First-principles data

MACE-MPA-0 (machine-learned potential) predicts that tetragonal ZrTaGe2 (P4/mmm, no. 123) has a C44 of 31.25 GPa, a Poisson's ratio ν_H in the Hill approximation of 0.300, a v_L (polycrystal) of 4.866 km/s, an isotropic aggregate V_S of 2.599 km/s and a θ_D from the mean sound velocity of 324.5 K.